interstitial O near the interface of SiO2 on 4H-SiC(11-20), 0.0 Å into the amorphous SiO2 from interface 1, bonded to 3 Si at charge +2, bonded to 2 Si at charge -2
functional: HSE06
remark: one site in one model; the defect moves or rebonds away from this site; this method missed its lab check
C1̄3 A_iso for the atom with the most unpaired spin in the -1 charge state: 98.0 MHz